Crystal; Case; Theory; Remark; Binding energy E_b of the molybdenum 3d5/2 level with respect to the Fermi energy after calibration to one experimental line [eV]; Mo 3d5/2 chemical shift referenced to the substrate's own Mo 3d5/2 line [eV]
clean Mo(110); "surface Mo atom (bonded to H and 10 Mo; level with the adsorbate-free surface's top heavy atom; one of 3 alike) beside the adsorbed product of the step OMe* → H2C=O* + H* (earlier: OMe is adsorbed alone), at a coverage of 0.89/nm²"; PBEsol ΔSCF on r2SCAN+rVV10 geometries; the product may have lower forms; 227.71; -0.19